DFT results

Nd2ZnVO6 (P4/mmm)
functional: DFT (PBEsol)
ΔEf: -2.7 eV per atom

δ2-MoN
functional: SevenNet-l3i5 (machine-learned potential)
ΔEf: -0.4 eV per atom
observed: MoN (phase not stated): formation enthalpy -70 kJ/mol

SnZn2O3 (P3m1)
functional: SevenNet-0 (machine-learned potential)
ΔEf: -1.3 eV per atom

Ba2YVO6 (Fm-3m)
functional: PBE+U
ΔEf: -3.2 eV per atom

ordered GeZr0.5Hf0.5O3 (No. 25)
functional: r2SCAN meta-GGA
remark: doubtful: it includes the strain energy of another functional's geometry
ΔEf: -2.4 eV per atom

Al2ZnO4 spinel (Fd-3m)
functional: DFT-LDA
remark: doubtful: it includes the strain energy of another functional's geometry
ΔEf: -2.9 eV per atom
observed: formation enthalpy -2071.1 kJ/mol (cubic, 298 K)

B2AsSb (No. 160)
functional: DFT (PBE)
ΔEf: 0.2 eV per atom

WCoAl2 (P4/mmm)
functional: SCAN
remark: doubtful: it includes the strain energy of another functional's geometry
ΔEf: -0.3 eV per atom

GaAl6As7 (No. 119)
functional: DFT (PBEsol)
ΔEf: -0.4 eV per atom

Pb2Si2CGe3 (Cmm2)
functional: DFT (PBE)
remark: doubtful: it includes the strain energy of another functional's geometry
ΔEf: 0.5 eV per atom

Nb2Zr2C3N (R-3m)
functional: PET-MAD-S 1.6 (machine-learned potential)
ΔEf: -1.0 eV per atom

RbLaAl2As2 (Pm)
functional: MS2
remark: doubtful: it includes the strain energy of another functional's geometry
ΔEf: -0.5 eV per atom